Q: What does optB86b-vdW give for O4 Pt1 Ru1 (P2<sub>1</sub>/c, monoclinic)?
A: The density of states within about 0.4 eV of the Fermi level is 0.488 states/eV per atom.

Task: estimate the HISS result for the (11-20) surface plane of Cs1 S2 Sc1 (P6<sub>3</sub>/mmc, hexagonal) (7.7 Å film).
Answer: calculated smallest direct gap 3.689 eV

Task: estimate the HSE06 hybrid DFT result for germanium at the silicon position (Ge<sub>Si</sub>) (next to 6 Ni, 1 Ru and 6 Si) in Ni3 Ru1 Si4 (R3, rhombohedral) (1 in 16).
Answer: density of states within about 0.4 eV of the Fermi level 0.218 states/eV per atom

Q: What does DFT (PBEsol) give for the (0001) surface plane of Sn2 Ta1 (P6<sub>2</sub>22, hexagonal) (9.8 Å film)?
A: The density of states within about 0.2 eV of the Fermi level is 1.022 states/eV per atom.

Task: estimate the DFT (PBEsol) result for SrMg5P4 (P-3m1).
Answer: mean electron mass 0.48 m_e

Q: What does DFT (PBEsol) give for the (001) surface plane of Al1 Ca1 Ga2 In1 Ir1 (Pmma, orthorhombic) (14.2 Å film)?
A: The surface energy is 1.06 J/m2.

Task: estimate the PET-OMat-S (machine-learned potential) result for As1 N1 Zr2 (P4/mmm, tetragonal).
Answer: energy of formation -0.91 eV/atom

Q: What does r²SCAN+rVV10 give for a nanosheet of Br6 Cd1 Mn2 (C2/m, monoclinic) (1 layer)?
A: The energy of formation is -1.31 eV/atom.